Zr$_{2}$Ti$_{2}$NbN$_{5}$ (C2/m, #12), (1 0 0) surface, 18.2 Å thick layer; PET-MAD-S 1.6 (machine-learned potential); surface energy: 2.77 J/m2